trigonal Al3BC3(11-20) slab (#165)
functional: r²SCAN
surface energy: 1.64 J/m2

cubic MnIrTe(110) slab (#216)
functional: r²SCAN
surface energy: 0.92 J/m2